Simulation summary

formula; symmetry; functional; theoretical min. direct gap [eV]
CsScI4; Cmmm, no. 65; GGA-PBEsol; 1.592